Computed values

formula & symmetry & method & result \\
\hline
CuGaBr4 & P-42c & HSEsol & magnetic moment per atom 0.00 μB per atom \\
Rb2PtF6 & P-3m1 & r2SCAN+rVV10 & calculated energy band gap 3.23 eV \\